Computed values

According to PBEsol ΔSCF on r2SCAN+rVV10 geometries, a C atom (bonded to 3 H and In; one of 3 alike) of intact adsorbed InMe3 on hydroxylated anatase TiO$_{2}$(001) surface (4.7 terminal OH/nm²) (coverage 0.78 per nm²) (remark: not checked against measurements; the real surface's full reconstruction is left out) has a C 1s CLS (ref.: C bonded to 3 H and In in InMe3 gas) of -0.85 eV. According to hybrid DFT (HSE06), $\mathrm{Ca_{Ge}}$ in cristobalite-like GeSe$_{2}$ (space group I$\bar{4}$2d) (remark: a further charge may be stable) has a highest stable charge q of 0.00 e and a lower limit of the stable charge states of -2 e. According to DFT (r2SCAN), $\mathrm{Be_{Ta}}$ in TaSi$_{2}$ (space group P6$_{2}$22) (remark: not checked against measurements) has a solution energy of Be relative to bulk Be and bulk Ta of 3.67 eV. At the LAK on r2SCAN geometries level, an O atom (bonded to 2 Ga; to 3 Ga without the defect; 2.72 Å from the defect) at an O vacancy (charge 0; the missing O was bonded to 3 Ga; nearest metals Ga at 1.4 Å, Ga at 1.5 Å, Ga at 2.3 Å, Ga at 3.3 Å and Ga at 3.3 Å) in a-Ga$_{2}$O$_{3}$ (remark: such values missed their lab check; a learned potential made the glass) shows an electric quadrupole coupling constant C_Q of the O-17 nucleus of 4.00 MHz. At the transition-state theory with Eckart tunneling on PBE0-D3(BJ)//ωB97X-D3(BJ) level, the gas-phase ligand exchange B(CH3)3 + SiCl(CH3)3 → BCl(CH3)2 + Si(CH3)4 (remark: not checked against measurements) shows a log10 k at 100 °C (high-pressure limit, k in cm³ molecule⁻¹ s⁻¹) of -40.6, a log10 k at 200 °C (high-pressure limit, k in cm³ molecule⁻¹ s⁻¹) of -35.3, a log10 k at 300 °C (high-pressure limit, k in cm³ molecule⁻¹ s⁻¹) of -31.8 and a log10 k at 400 °C (high-pressure limit, k in cm³ molecule⁻¹ s⁻¹) of -29.3. According to r2SCAN-D4//ωB97X-D3(BJ), gaseous Ni(OH)(dmap) (name: (1-dimethylamino-2-propoxo)(hydroxo)nickel) (remark: the singlet is spin-contaminated, so the true gap may differ much) has an electronic energy of the singlet state with respect to the triplet state of 0.55 eV. According to r2SCAN+rVV10, the band of the O-C stretch of CH2 bonded to C and O (mixed with the C-C stretch of CH3 bonded to C; one mode per cell) at the reacting site after the step O-H* + SiMe3(OEt) → O-SiMe2(OEt)* + CH4 on Q³ α-cristobalite SiO$_{2}$(101) surface (4.9 SiOH nm⁻²) (1.6 nm² cell) (remark: the product may have lower forms) has a mean bond distance of the stretching bonds of 1.449 Å, a Cartesian spring constant between the bonded atoms along the internuclear axis of 16.4 eV/Å² and a contribution of the assigned motion to the band of 56 %. According to rev-vdW-DF2, an ordered monolayer of the phosphonic acid C6H2F5O3P (R-PO(OH)2 → RPO3H* + H*, R = pentafluorophenyl, H* on a surface anion) on adsorbate-free monoclinic HfO$_{2}$(001) surface (remark: not checked against measurements; the surface may rebuild to a lower form; a small difference, which magnifies errors; at one density or more, protons moved, so the layer isn't quite the equation's product; at one density or more, includes a rearrangement of the surface; at one density or more, the reference surface relaxed to a lower form) has a differential reaction energy per molecule from 1.90 to 2.53 molecules/nm² (negative = favorable) of -3.1 eV. At the DD-RSH-CAM level, $\mathrm{Re_{Zn}}$ in inverse spinel Zn$_{2}$SnO$_{4}$ (space group P4$_{1}$22) (on the 4a site with 6 O neighbours at a mean 2.13 Å) shows a 300 K emission peak width (FWHM) for capture of a CBM electron by the +3 charge state of 0.74 eV. According to HISS + transition-state theory with r2SCAN prefactors, an interstitial N$_{2}$ molecule in amorphous In-Ga-Zn oxide (In:Ga:Zn = 2:1:3) (mean over sites beside voids) (remark: a learned potential made the glass; not checked against measurements; a lower hop is often missed; one hop doesn't show how mobile it is) has a log10(Γ/s⁻¹) for N$_{2}$ site-to-site hopping via the lowest barrier, q = 0, T = 100 °C of -11.2, a log10(Γ/s⁻¹) for N$_{2}$ site-to-site hopping via the lowest barrier, q = 0, T = 250 °C of -4.3 and a log10(Γ/s⁻¹) for N$_{2}$ site-to-site hopping via the lowest barrier, q = 0, T = 400 °C of -0.6. According to HSE06 + one-dimensional multiphonon theory, B on Si's site next to interstitial Cr in diamond cubic Si (space group Fd-3m) (net spin 4 μB at charge +1 and 5 μB at charge 0) (remark: from an extrapolated curve; such values missed their lab check badly, and real capture can be far faster) has a direct multiphonon hole capture cross-section at 300 K, charge state 0 of 5.1e-15 cm², a direct multiphonon hole capture cross-section at 150 K, charge state 0 of 5.4e-15 cm², a direct multiphonon hole capture cross-section at 450 K, charge state 0 of 4.7e-15 cm², a hole trapping coefficient at 300 K via direct multiphonon emission, trap charge state 0 prior to capture of 7.9e-08 cm³/s and an activation energy of the hole capture cross section near 300 K for charge state 0 of 0.00 eV. At the DFT (r2SCAN) level, an interfacial N dangling bond backed by two Si and one Ga, with F added, in Si$_{3}$N$_{4}$ on the polar faces of Al$_{0.25}$Ga$_{0.75}$N (1.4 Å into the amorphous Si3N4 from interface 1, the metal face, (0001), of Al0.25Ga0.75N against Si3N4) (remark: one site in one model; shallow levels aren't counted; a lower structure may be missing; the passivant doesn't stay bonded at the defect; the defect moves or rebonds away from this site; a nearby site is lower; a lower state of another sort isn't counted; the carrier is trapped on other atoms nearby) shows a q(E$_{F}$ = E$_{VBM}$), Al$_{0.25}$Ga$_{0.75}$N of 1 e and a stable charge state at the CBM of Al$_{0.25}$Ga$_{0.75}$N of -2 e. At the hybrid DFT (HSE06) level, $\mathrm{Sn_{Al}}$ in ordered In$_{0.25}$Al$_{0.75}$As (space group P$\bar{4}$3m) (an ordered alloy) (remark: a lower state may be missing; a charge may not be stable; a further charge may be stable; this method missed its lab check) shows a lower limit of the stable charge states of -1 e. At the r2SCAN+rVV10 on rescaled rev-vdW-DF2 geometries level, outward diffusion of O at the Si-terminated ZrSi2(021) surface (axes c < a < b, 1.6 O atoms/nm², from its most stable site up to 2.58 Å deep to that on the surface) (remark: not checked against measurements; a lower route may have been missed) shows an energy barrier for the entire pathway, neglecting zero-point vibrational energy of 0.97 eV. At the LAK on r2SCAN geometries level, a Ga atom (bonded to 4 O; 3.21 Å from the defect) at an O vacancy holding two H (charge +2; as one H on metal and a hydroxyl; the missing O was bonded to 1 Ga and 2 Zn; nearest metals Ga at 1.9 Å, Zn at 2.0 Å, Zn at 2.5 Å, Ga at 3.3 Å and Zn at 3.4 Å) in amorphous In-Ga-Zn oxide (In:Ga:Zn = 1:1:2) (remark: such values missed their lab check; a learned potential made the glass) shows a ⁷¹Ga NMR quadrupolar coupling parameter C_Q of -5.1 MHz. At the DFT (PBEsol) level, the band of the O-H stretch of OH bonded to two La (one mode per cell) at the reacting site after the step O-H* + MoO2Cl2 → O-MoO2Cl* + HCl on hydroxylated (0001) surface of hexagonal La$_{2}$O$_{3}$ with 10.0 OH groups per square nanometer (1.2 nm² cell) (remark: one of several forms of this termination; the product may have lower forms) shows a mean bond distance of the stretching bonds of 0.971 Å. According to ωB97M-V/SMD//B3LYP-D4 with no outer waters, the aqueous [Sb(C$_{2}$H$_{4}$NO$_{2}$)(OH)$_{5}$]⁻ ion (octahedral, singlet, ligand bound by 1 amine N; ligand, in any protonation state: glycinate) has a Wiberg bond order of the Sb–N(amine) bond of 0.40, a Sb–OH Wiberg bond index (min) of 0.57 and a WBI_max(Sb–OH) of 0.62. At the HSE06+rVV10 on r2SCAN+rVV10 geometries level, one Al atom on defect-free freestanding single-layer 1T-ZrS$_{2}$ (remark: the same calculation in r2SCAN+rVV10 missed its lab check) shows an E$_{sheet}$ + E$_{free}$ atom − E$_{sheet}$+atom at the most stable site of 2.54 eV. At the rev-vdW-DF2 level, AlH(CH$_{3}$)$_{2}$ on CH$_{3}$CH(CH$_{3}$)O-covered, Al-terminated Al$_{3}$Ti(110) (CH$_{3}$CH(CH$_{3}$)O coverage 3.6 nm⁻²) (1.4 nm² cell) (remark: this method missed its lab check on clean surfaces; the layer rearranges into a higher form than its reference, and a lower one may exist; an adsorbed state may be short-lived) shows an adsorption energy E$_{ads}$ (negative = bound) of -0.73 eV. According to r2SCAN on HSE06 geometries, Al on Zr's site next to Ga on Zr's site in monoclinic ZrO2 (space group P21/c) (charge -1, spin 1/2, about C1 symmetry, nucleus: Zr with 7 O at 2.05 to 2.35 Å, 4.89 Å from the atom with the most spin) (remark: this charge is never the stable one; the isotropic part lacks core polarization; in a test radical the isotropic part was over 25% off the all-electron value) has an axial hyperfine parameter b of ⁹¹Zr (defined by A∥ = a + 2b) of -0.44 MHz. At the DFT (r2SCAN) level, an O atom (neighbours Zn at 1.94 Å (which has 4 O), Zn at 1.98 Å (4 O), Zn at 2.02 Å (3 O), Zn at 2.07 Å (4 O); 2.95 Å from the defect) at an O vacancy holding one H (charge +1; as H on metal; the missing O was bonded to 1 In and 3 Zn; nearest metals Zn at 2.0 Å, Zn at 2.2 Å, In at 2.6 Å, Zn at 2.7 Å and Zn at 3.2 Å) in amorphous ternary oxide containing indium and zinc in a mole ratio of 1 to 5 (remark: not checked against measurements; a learned potential made the glass; without the cell's charged background, about 0.2 eV higher per unit of positive charge; with the core hole its sign may differ) shows an initial-state chemical shift of the O 1s binding energy from its mean in the defect-free film of 0.00 eV and a ΔE$_{B}$(O 1s, initial state) with respect to the same site in the defect-free cell of 0.30 eV. At the hybrid DFT (HSE06) level, Ir on Al's site in alpha-Al2O3 (space group R-3c) (charge +3, spin 3/2, about C3 symmetry, nucleus: O with 4 Al at 1.78 to 1.99 Å, 3.79 Å from the atom with the most spin, mean of 3 alike) shows a smallest-magnitude principal value of the ¹⁷O hyperfine tensor of -0.25 MHz, a principal component of A(¹⁷O) with the second-largest magnitude of -0.31 MHz, a largest-magnitude principal value of the ¹⁷O hyperfine tensor of -2.24 MHz and a core spin-polarisation contribution to A$_{iso}$(¹⁷O) of 0.42 MHz. According to r2SCAN+rVV10, an O atom (in C8H10O2Ru; bonded to C, and to W of the surface) of the adsorbed product of the step Ru(dmbd)(CO)3 → Ru(dmbd)(CO)2* + CO* (dmbd = 2,3-dimethylbutadiene) on uncovered (110) face of tungsten (coverage 0.88 per nm²) (remark: the product may have lower forms) has a length of the O–C bond of 1.33 Å, an O–W bond length to the surface of 2.05 Å and a height above the topmost non-hydrogen atom of the adsorbate-free surface of 2.1 Å. According to r2SCAN+rVV10, a supported antimony cluster of 5 atoms on uncovered CoSi$_{2}$(111) (Si-Co-Si trilayer-terminated) (unreacted with the surface) (remark: this method missed its lab check) has a heaped or upright minus flat-lying energy difference of 0.50 eV. According to HSE06 on r2SCAN geometries, Te-doped InAlP$_{2}$ (P4̅m2), 6.25% Te_P, 1.4×10²¹ cm⁻³ (ordered alloy, periodic array of neutral dopants, at the undoped r2SCAN lattice, no spin-orbit coupling) (remark: not checked against measurements) has a band velocity renormalization v/v$_{undoped}$ at the Fermi surface (corrected for Brillouin-zone folding) of 1.07, a Bloch character of the unfolded band at the Fermi energy of 90 %, a Te contribution to the band at the Fermi level of 3.5 % and a Fermi-surface band character from the original atom on the dopant site, before substitution of 2.2 %. At the HSE06 on r2SCAN geometries level, a Ga atom (with a share of the trapped electrons; neighbours O at 1.94, 1.96 and 1.99 Å; nearest metal Zn at 2.49 Å; 2.6 Å from the defect) at interstitial H (charge -1; as a hydroxyl; nearest metals Ga at 2.4 Å, Ga at 2.5 Å, Ga at 2.5 Å, Ga at 2.6 Å and Zn at 2.6 Å) in amorphous ternary oxide containing gallium and zinc in a mole ratio of 5 to 1 (remark: such values missed their lab check; a learned potential made the glass; metals trap two of the electrons; includes a lasting rearrangement of the glass) shows a ⁷¹Ga NMR quadrupolar coupling parameter C_Q of -29.6 MHz and a η (EFG) of 0.27. According to LAK on r2SCAN geometries, an O atom (bonded to 3 In; 3.65 Å from the defect) at interstitial H (charge +1; as a hydroxyl; nearest metals In at 2.6 Å, Zn at 2.7 Å, In at 2.8 Å, In at 2.8 Å and Ga at 2.9 Å) in amorphous In-Ga-Zn oxide (In:Ga:Zn = 5:1:6) (remark: such values missed their lab check; a learned potential made the glass) has an electric quadrupole coupling constant C_Q of the O-17 nucleus of 4.49 MHz. According to r2SCAN+rVV10//rev-vdW-DF2, the reaction Ni(iPr-amd)2* + H* → Ni(iPr-amd)* + HiPr-amd* on Si-terminated NiSi2(111) (HiPr-amd: N,N'-diisopropylacetamidine, iPr-amd: N,N'-diisopropylacetamidinate) (remark: this method puts whole depositions too far uphill) has a reaction energy relative to isolated adsorbed species, without coadsorbate interactions of -1.75 eV. At the LC-ωPBE-D3(BJ)/SMD//B3LYP-D4 level, the aqueous cleavage of the Si-O bond of Si(OH)3-OB(OH)2 (a cluster model of borosilicate glass) by water (helped by H3PO4) (3 further explicit waters, etchant at 1 mol/L, associative path) (remark: this method missed its lab check) shows a Gibbs free energy of the product complex relative to the separated reactants at 25 °C of 19.8 kJ mol⁻¹. At the r2SCAN+rVV10 level, Hf$_{0.5}$Zr$_{0.5}$O$_{2}$ (polar orthorhombic, Pca2_1) with Sr on 3.12% of cation sites and O-site vacancies of which 1.56% of O sites are compensating and 1.56% uncompensated (stress-free, one quasi-random Zr16Hf15SrO62 cell) shows an effective coordination number (ECN) of Sr of 6.5, an average bond length of Sr of 2.435 Å, an effective coordination number (ECN) of Hf of 6.7, an average bond length of Hf of 2.127 Å, an effective coordination number (ECN) of Zr of 6.4 and an average bond length of Zr of 2.142 Å. According to DFT (PBEsol), Al diffusion along the [1$\bar{2}$10] symmetric tilt boundary with a (10$\bar{1}$2) boundary plane in hcp Ru (remark: the same calculation in r2SCAN missed its lab check) has a solute segregation energy from the preferred site in bulk ruthenium (negative for binding) of -0.61 eV. At the DFT (r2SCAN) level, a dangling bond of Ge3≡Ge• type near the Ge(001)/SiO$_{2}$ interface (1.1 Å into the Ge from interface 2, total charge +1, reaction: Ge-H + H on an anion → bare Ge + H2) (remark: one path at one site in one model; r2SCAN's zero-point terms may not suit the hybrids; not checked against measurements) shows a ΔE$_{TS}$ relative to a lone neutral dangling bond, H$_{2}$ gas and a hole at E$_{v}$ of Ge of 0.70 eV.